PdMg2Ca (space group Cmcm) by DFT (r2SCAN) → bulk elastic modulus 46 GPa
GaCdAgTe3 (space group Cc) by r2SCAN+rVV10 → formation energy per atom -0.4 eV/atom
Sr7Ra6H26 (space group C2/m) by DFT (r2SCAN) → mass density 4.51 g/cm3, energy above the convex hull of competing phases 105 meV atom⁻¹, energy of cohesion 2.60 eV/atom
RhMoP (space group Pnma) by DFT (r2SCAN) → V/N 14 Å3/atom